Crystal; Space group; System; Theory; Remark; Result; measured
TiWAsP; Imm2; (0 1 0)-oriented surface, 5.0 Å thick layer; DFT-PBEsol; -; electronic DOS in a window of about ±0.2 eV centered on the Fermi energy 0.654 states/eV per atom; -
Mn3Ir; P63/mmc; (0001) surface, 4.0 Å film; DFT-PBEsol; doubtful; electronic DOS in a window of about ±0.2 eV centered on the Fermi energy 1.118 states/eV per atom; -
ScCu3; I4/mmm; (1 0 0)-oriented surface, 7.9 Å thick layer; DFT (LDA); -; electronic DOS in a window of about ±0.2 eV centered on the Fermi energy 0.610 states/eV per atom; -
SnP; -; (100) film, about 12 Å thick, with Ge for the outermost Sn; rev-vdW-DF2; doubtful; electronic DOS in a window of about ±0.2 eV centered on the Fermi energy 0.301 states/eV per atom; -
NiAs-type CrSb; P63/mmc; -; DFT (LDA); -; "electronic DOS in a window of about ±0.2 eV centered on the Fermi energy 0.546 states/eV per atom; average band velocity magnitude at EF 4.700 10⁵ m/s; DOS spin polarization near EF 35.64 %; maximum spin magnetic moment on a single atom 3.181 μ_B"; ordered moment = 2.7 μB (hexagonal, for Cr, neutron diffraction)
NbW; Cmmm; (010) surface, 11.4 Å film; DFT-PBE; -; electronic DOS in a window of about ±0.2 eV centered on the Fermi energy 0.889 states/eV per atom; -
BaFe2PAs; I4mm; (1 0 0)-oriented surface, 3.8 Å thick layer; DFT (r2SCAN); -; "electronic DOS in a window of about ±0.2 eV centered on the Fermi energy 0.373 states/eV per atom; DOS spin polarization near EF 22.33 %; maximum spin magnetic moment on a single atom 2.582 μ_B"; -
Ca2PtZn; Amm2; -; DFT-PBE; -; "electronic DOS in a window of about ±0.2 eV centered on the Fermi energy 0.566 states/eV per atom; average band velocity magnitude at EF 4.859 10⁵ m/s"; -